Calculated properties

W2MoZrTe8 (Pm) by rVV10 => mean separation ⟨d⟩ between molybdenum and its 8 closest neighbors 2.859 Å, mean separation ⟨d⟩ between tungsten and its 8 closest neighbors 2.869 Å
ZrMoTe4 (P21/m) by rVV10 => mean separation ⟨d⟩ between molybdenum and its 8 closest neighbors 2.882 Å